Simulation summary

At the DFT (PBEsol) level, the band of the Si-O stretch of OH bonded to Si (mixed with the bend of OH bonded to Si; motion of the slab's own bonds; 8 modes per cell) at the reacting site before the step In-O-H* + HfCl4 → In-O-HfCl3* + HCl (earlier: InMe3 binds at O-H and loses Me as CH4, then H2O replaces the grafted group's Me with OH, releasing CH4 (twice)) on α-cristobalite SiO2(101) surface with 4.9 single silanol groups per nm² (in-plane cell area of 1.6 nm²) (remark: not checked against measurements; rough, from few k-points) shows an infrared intensity (per cell, summed over both in-plane directions) of 1000 km/mol.